Simulation summary

Task: estimate the HSE06 result for Pt at the Al position (Pt_Al) in alpha-Al₂O₃ (charge -1, spin 1, about C3 symmetry, nucleus: O with 4 Al at 1.85 to 1.99 Å, 4.8 Å from the atom with the most spin, mean of 3 alike).
Answer: ¹⁷O isotropic hyperfine coupling constant -1.59 MHz, uniaxial hyperfine constant b of the oxygen-17 nucleus (A∥ = a + 2b) -0.46 MHz, nuclear quadrupole coupling constant of ¹⁷O 2.84 MHz, EFG asymmetry (Vxx − Vyy)/Vzz 0.44, net unpaired spin inside the atomic Voronoi polyhedron 0.005 electrons and net p-electron spin within the atom's projector augmented-wave sphere 0.003 electrons

Q: What does DD-PBE0 on HSE06 geometries give for Ag at the Zr position (Ag_Zr) in monoclinic ZrO₂ (charge -2, spin 1/2, about C1 symmetry, nucleus: O with 3 Zr at 2.09 to 2.22 Å and 1 Ag at 2.12 Å, 2.12 Å from the atom with the most spin)?
A: The ¹⁷O isotropic hyperfine coupling constant is -39.5 MHz, the uniaxial hyperfine constant b of the oxygen-17 nucleus (A∥ = a + 2b) is -14.0 MHz, the nuclear quadrupole coupling constant of ¹⁷O is -1.67 MHz and the net unpaired spin inside the atomic Voronoi polyhedron is 0.081 electrons.

Task: estimate the r2SCAN on HSE06 geometries result for a Mg–vacancy defect pair (Mg_Hf–v_O) in HfO₂ in Pca2₁, No. 29 (charge -1, spin 1/2, on the O site with 3 Hf at a mean 2.10 Å, about C1 symmetry, nucleus: O with 4 Hf at 2.06 to 2.25 Å, 5.46 Å from the atom with the most spin) (remark: the electron may be partly the host's own; in a test radical the isotropic part was over 25% off the all-electron value).
Answer: ¹⁷O isotropic hyperfine coupling constant -12.4 MHz and uniaxial hyperfine constant b of the oxygen-17 nucleus (A∥ = a + 2b) -1.75 MHz

Q: What does DD-PBE0 on HSE06 geometries give for a La–H defect pair (La_Hf–Hᵢ) in ordered Hf₀.₅Zr₀.₅O₂ in Pc, No. 7 (polar orthorhombic phase, Hf and Zr in alternate (001) planes, charge -1, spin 1/2, about C1 symmetry, nucleus: O with 2 Zr at 2.11 to 2.30 Å and 2 Hf at 2.13 to 2.20 Å, 2.3 Å from the atom with the most spin) (remark: this charge is never the stable one)?
A: The ¹⁷O isotropic hyperfine coupling constant is -6.93 MHz, the uniaxial hyperfine constant b of the oxygen-17 nucleus (A∥ = a + 2b) is -3.18 MHz, the nuclear quadrupole coupling constant of ¹⁷O is -1.12 MHz and the net unpaired spin inside the atomic Voronoi polyhedron is 0.031 electrons.